Simulation summary

Formula  Space group  System  Functional  Closest hydrogen–yttrium distance, charge state +1 [Å]  Hydrogen displacement from the lattice site in the +1 charge state [Å]  Closest hydrogen–yttrium distance, charge state -1 [Å]  Hydrogen displacement from the lattice site in the -1 charge state [Å]
cubic Y2O3  Ia-3  H on O's site  DD-RSH-CAM  2.35  0.05  2.29  2.33